First-principles data

Ba₆Au₅As [Immm]
functional: DFT (r2SCAN)
number of 5p electrons per barium atom in filled states: 6.0
barycentre of the filled part of the Ba 5p band referenced to the Fermi energy: -14.29 eV
number of 5d electrons per gold atom in filled states: 9.9
barycentre of the filled part of the Au 5d band referenced to the Fermi energy: -4.52 eV
number of 4s electrons per arsenic atom in filled states: 1.8
barycentre of the filled part of the As 4s band referenced to the Fermi energy: -9.88 eV

TaPt6In [P4/mmm]
functional: DFT (r2SCAN)
number of 5p electrons per indium atom in filled states: 2.1
barycentre of the filled part of the In 5p band referenced to the Fermi energy: -4.95 eV

LaPdBi₂ [P4/nmm]
functional: r2SCAN+rVV10
number of 5d electrons per lanthanum atom in filled states: 2.2
number of 4f electrons per lanthanum atom in filled states: 0.2
barycentre of the filled part of the La 4f band referenced to the Fermi energy: -1.65 eV
number of 4d electrons per palladium atom in filled states: 9.3
barycentre of the filled part of the Pd 4d band referenced to the Fermi energy: -2.98 eV
number of 6s electrons per bismuth atom in filled states: 1.7

IrInGa [Pnma]
functional: DFT (r2SCAN)
number of 4s electrons per gallium atom in filled states: 1.0
barycentre of the filled part of the Ga 4s band referenced to the Fermi energy: -7.02 eV
number of 4p electrons per gallium atom in filled states: 2.1
barycentre of the filled part of the Ga 4p band referenced to the Fermi energy: -4.26 eV

C₁₈H₁₄N₂O [C2/c]
functional: r2SCAN+rVV10
number of 2p electrons per carbon atom in filled states: 2.8
centroid of the occupied C 2p PDOS (E_VBM = 0): -4.98 eV
number of 1s electrons per hydrogen atom in filled states: 0.7
centroid of the occupied H 1s PDOS (E_VBM = 0): -6.11 eV
number of 2p electrons per oxygen atom in filled states: 4.2
centroid of the occupied O 2p PDOS (E_VBM = 0): -5.89 eV

Y₂Rh₅Ga₂Bi [P4/mbm]
functional: DFT (r2SCAN)
number of 4p electrons per gallium atom in filled states: 2.1
barycentre of the filled part of the Ga 4p band referenced to the Fermi energy: -3.66 eV
number of 6s electrons per bismuth atom in filled states: 1.6
barycentre of the filled part of the Bi 6s band referenced to the Fermi energy: -11.85 eV
number of 6p electrons per bismuth atom in filled states: 3.2
barycentre of the filled part of the Bi 6p band referenced to the Fermi energy: -4.02 eV

Mg₁₄InBi [P-6m2]
functional: DFT (r2SCAN)
number of 5s electrons per indium atom in filled states: 1.7
barycentre of the filled part of the In 5s band referenced to the Fermi energy: -5.67 eV
number of 5p electrons per indium atom in filled states: 3.7
barycentre of the filled part of the In 5p band referenced to the Fermi energy: -2.76 eV
number of 6s electrons per bismuth atom in filled states: 1.9
barycentre of the filled part of the Bi 6s band referenced to the Fermi energy: -11.52 eV

IrCuSn₄ [I4/mcm]
functional: DFT (r2SCAN)
number of 5p electrons per tin atom in filled states: 2.6
barycentre of the filled part of the Sn 5p band referenced to the Fermi energy: -4.22 eV

C₁₃H₁₄N₄O₅ [P-1]
functional: r2SCAN+rVV10
number of 2p electrons per nitrogen atom in filled states: 2.6
centroid of the occupied N 2p PDOS (E_VBM = 0): -6.63 eV

ZrPdSi [Pnma]
functional: DFT (r2SCAN)
number of 4d electrons per zirconium atom in filled states: 3.1
barycentre of the filled part of the Zr 4d band referenced to the Fermi energy: -2.36 eV
number of 4d electrons per palladium atom in filled states: 9.2
barycentre of the filled part of the Pd 4d band referenced to the Fermi energy: -4.04 eV
number of 3p electrons per silicon atom in filled states: 3.1
barycentre of the filled part of the Si 3p band referenced to the Fermi energy: -3.31 eV

C₇H₉AgF₄O₄S₂ [P-1]
functional: r2SCAN+rVV10
number of 2p electrons per oxygen atom in filled states: 4.6
centroid of the occupied O 2p PDOS (E_VBM = 0): -4.64 eV
number of 3p electrons per sulfur atom in filled states: 3.9
centroid of the occupied S 3p PDOS (E_VBM = 0): -3.73 eV
number of 2p electrons per fluorine atom in filled states: 5.2
centroid of the occupied F 2p PDOS (E_VBM = 0): -6.98 eV

C₁₄H₁₉CrNO₂S₂ [P-1]
functional: r2SCAN+rVV10
number of 2p electrons per carbon atom in filled states: 2.8
centroid of the occupied C 2p PDOS (E_VBM = 0): -5.60 eV
number of 2p electrons per oxygen atom in filled states: 4.5
centroid of the occupied O 2p PDOS (E_VBM = 0): -6.39 eV
number of 3p electrons per sulfur atom in filled states: 4.2
centroid of the occupied S 3p PDOS (E_VBM = 0): -2.83 eV

MgCu₆Zn₅ [Cmmm]
functional: DFT (r2SCAN)
number of 3d electrons per copper atom in filled states: 9.8
barycentre of the filled part of the Cu 3d band referenced to the Fermi energy: -3.39 eV
number of 3d electrons per zinc atom in filled states: 10
barycentre of the filled part of the Zn 3d band referenced to the Fermi energy: -7.69 eV

Fe₂SbCl₈ [C2/m]
functional: r2SCAN+U+rVV10
number of 3d electrons per iron atom in filled states: 6.1
centroid of the occupied Fe 3d PDOS (E_VBM = 0): -4.77 eV
number of 5s electrons per antimony atom in filled states: 1.9
centroid of the occupied Sb 5s PDOS (E_VBM = 0): -8.08 eV
number of 5p electrons per antimony atom in filled states: 1.9
number of 3p electrons per chlorine atom in filled states: 5.5

InHfF₆ [Fm-3m]
functional: DFT (r2SCAN)
number of 5s electrons per indium atom in filled states: 1.1
centroid of the occupied In 5s PDOS (E_VBM = 0): -2.90 eV
number of 5p electrons per indium atom in filled states: 0.4
centroid of the occupied In 5p PDOS (E_VBM = 0): -7.01 eV
number of 5d electrons per hafnium atom in filled states: 1.4
centroid of the occupied Hf 5d PDOS (E_VBM = 0): -6.91 eV

YCoIrSi₂ [I-4m2]
functional: DFT (r2SCAN)
number of 4d electrons per yttrium atom in filled states: 2.2
barycentre of the filled part of the Y 4d band referenced to the Fermi energy: -3.11 eV
number of 3d electrons per cobalt atom in filled states: 8.0
barycentre of the filled part of the Co 3d band referenced to the Fermi energy: -1.98 eV
number of 5d electrons per iridium atom in filled states: 8.1
barycentre of the filled part of the Ir 5d band referenced to the Fermi energy: -3.97 eV